Computed values

According to transition-state theory on optB88-vdW//r²SCAN+rVV10, MoCl5 adsorbed on a full inhibitor layer of 1,3-diisopropylimidazol-2-ylidene (bound by IiPr → C9H15N2* + ½ H2; 1.3 per nm²) on bare W(110) slab (1.48 nm² cell) (remark: not checked against measurements; the inhibitors move aside, over an unknown barrier; with estimated vibrations) has an Arrhenius activation energy of molecular desorption at 400 °C of 5.59 eV, a lg(k_des/s⁻¹), molecular desorption, T = 250 °C of -35.2, a lg(k_des/s⁻¹), molecular desorption, T = 400 °C of -23.2 and a lg(k_des/s⁻¹), molecular desorption, T = 550 °C of -15.6.